Calculated properties

Within ωB97M-V/SMD//B3LYP-D4 with no outer waters, the monocation [Rh(C2O4)(H2O)4]⁺ in water solution (octahedral, singlet, ligand bound by 2 carboxyl O; ligand, in any protonation state: oxalate) is found to have a WBI of the Rh–O bond to the ligand's carboxyl group of 0.47, a lowest Rh–O(H2O) WBI of 0.29 and a maximum Rh–OH₂ Wiberg bond index of 0.35.